DFT results

- ZrPtS4 (P2/m), -3% biaxial strain in the (100) plane, other dimensions held: PBE+D3(BJ) mean nearest-neighbor separation 2.438 angstrom, minimum first-shell coordination distance d_min of S 2.406 angstrom, longest S–neighbour distance in the first coordination sphere 2.529 angstrom